First-principles data

## an isolated pair of neutral Br and Re atoms, lowest electronic state found, head-on collision, by centre-of-mass energy
scalar-relativistic MP2 results
remark: not checked against measurements; lacks spin-orbit coupling, which matters here
minimum approach distance at an energy of 1 eV: 1.877 angstrom
minimum approach distance at an energy of 3 eV: 1.801 angstrom
minimum approach distance at an energy of 10 eV: 1.644 angstrom
minimum approach distance at an energy of 30 eV: 1.429 angstrom
minimum approach distance at an energy of 100 eV: 1.165 angstrom

## clean Si(001)-2×1, strained by −3.0% in its plane, reaction Si2H6(g) → Si2H5* + H* (dissociative adsorption) at the two atoms of one dimer (bare Si and bare Si), 2.22 nm² cell
HSE06-D3(BJ)//r2SCAN+rVV10 results
remark: not checked against measurements
E_ads before reaction (negative = bound): -0.84 eV
energy change on going from the separated reactants to the product: -2.71 eV

## the aqueous oxidation of the In-As bond of In(OH)2(H2O)-AsH2 (a cluster model of InAs) by H2O2, 3 further explicit waters, etchant at 1 mol/L, multistep oxidation
r2SCAN-D4/SMD//B3LYP-D4 results
remark: this method missed its lab check; includes the metal's uptake of water; the metal may hold too few waters
G(reactant complex) − G(separated reactants) at 25 °C: -23.3 kJ/mol
Gibbs energy of the first transition state relative to the separated reactants (As-O forms, O-O breaks and 2 H transfers, 25 °C): 50.6 kJ/mol
Gibbs energy of the first intermediate relative to the separated reactants (with the bond whole and no new group other than water on the metal after the oxidant has split, 25 °C): -257.4 kJ/mol
relative Gibbs energy of TS2 (2 H transfers, 25 °C, separated reactants = 0): -258.2 kJ/mol
Gibbs energy of the second intermediate relative to the separated reactants (with the bond whole and no new group other than water on the metal after the oxidant has split, 25 °C): -272.0 kJ/mol
free energy at 25 °C of the third activated complex (cleavage of the In-As bond) with the separated reactants taken as zero: -242.7 kJ/mol

## monoclinic InGaZnO₄ (indium gallium zinc oxide) (space group P2/m), Mg–Al complex (Mg(Zn)–Al(Zn)), host with row-type Ga–Zn order, defect in charge state q = +1
r2SCAN meta-GGA results
atoms-in-molecules (AIM) charge of one oxygen atom 3.3 Å from the defect's center: -1.45 e
partial charge q from Bader analysis of one O atom 3.5 Å away from the defect center, the lower in signed value of 2 types there: -1.37 e
net Bader charge of one oxygen atom located 3.5 Å from the center of the defect, for the higher-valued of 2 kinds of site there: -1.30 e
average partial charge from Bader analysis of 2 zinc atoms 3.6 Å away from the defect center: 1.33 e
average partial charge from Bader analysis of 3 gallium atoms 4.3 Å away from the defect center: 1.93 e
atoms-in-molecules (AIM) charge of one oxygen atom 4.8 Å from the defect's center: -1.30 e

## adsorbed Ti(NH)Cl₄ on N/Ti-terminated TiN(100)
rev-vdW-DF2 results
N-H bond length of the adsorbed species: 1.02 angstrom

## amorphous In-Ga-Zn oxide (In:Ga:Zn = 5:1:6), In atom (with a share of the trapped electrons; neighbours O at 2.11, 2.14, 2.22 and 2.28 Å; nearest metal In at 3.09 Å; 3.44 Å from the defect) at interstitial H (charge -1; as a hydroxyl; nearest metals In at 2.5 Å, In at 2.6 Å, Zn at 2.6 Å, Zn at 2.7 Å and In at 2.9 Å)
r2SCAN meta-GGA results
remark: a learned potential made the glass; it may ionize in a larger cell; metals trap two of the electrons, and in HSE06 such forms are almost never as stable as charge +1; includes a lasting rearrangement of the glass
sphere-projected s population difference for the same atom (defective minus defect-free): 0.06

## gas-phase DEA pathway from SnCl₃(NiPr₂) to the fragment anion NiPr₂⁻ and its neutral counterpart SnCl₃
ωB97M-V//ωB97X-D3(BJ) results
remark: not checked against measurements
thermodynamic threshold (T = 0 K): 1.81 eV

## polar orthorhombic (Pca21) HfO2 with Mg on 3.12% of the cation sites and compensating vacancies on 1.56% of the O sites, (111) film at +2% biaxial strain, one quasi-random Hf31MgO63 cell, uniform polarization reversal with the polar and spacer layers swapping roles
r2SCAN+rVV10 results
remark: this method missed its lab check; another path to the same state is lower; real films switch at far lower fields
intrinsic coercive field from the maximum slope of the switching path, forward: 13.7 MV/cm
theoretical intrinsic coercivity from the steepest slope of the polarization-reversal path, backward: 11.9 MV/cm

## aqueous [Mn(HPO4)(H2O)5], octahedral, sextet, ligand bound by 1 phosphoryl O, protonated at phosphoryl O; ligand, in any protonation state: phosphate
B3LYP-D4/C-PCM with no outer waters results
bond length from Mn to the ligand's phosphoryl O: 2.086 Å
min. Mn–water bond length: 2.229 angstrom
longest Mn–OH2 bond length: 2.262 angstrom

## Y/Ta co-substituted Pca2₁ HfO₂ (Y on 6.25% of cation sites, Ta on 6.25% of cation sites), zero stress, single Hf₂₈Y₂Ta₂O₆₄ SQS, lowest-energy unconstrained switching path found, 32 f.u. reversed
DFT-LDA results
remark: not checked against measurements
ΔEsw (switching barrier): 56.4 meV per formula unit

## free-standing (01-11) film of 6 cation layers cut from hexagonal (P-3m1) La2O3, indexed on a 3.9 × 3.9 × 6.1 Å cell, 2×1 cell, with 3 × (O replaced by NH) on each face per 55 Å² cell
LDA on r2SCAN+rVV10 geometries results
remark: not checked against measurements
surface energy σ (mean of both faces, relative to the crystal and free NH3 and H2O at 0 K): 2.14 J/m^2
energy relative to the bulk hexagonal (P-3m1) phase and free NH3 and H2O at 0 K: 608.3 meV per cation
E(products) − E(reactants) per O replaced by NH when the bare slab reacts with NH₃ and liberates H₂O: 1.459 eV

## gas-phase DEA pathway from TaF(OH) to the fragment anion OH⁻ and its neutral counterpart TaF
r2SCAN-D4//ωB97X-D3(BJ) results
remark: not checked against measurements; a ground state's spin is unsure
thermodynamic threshold (T = 0 K): 4.20 eV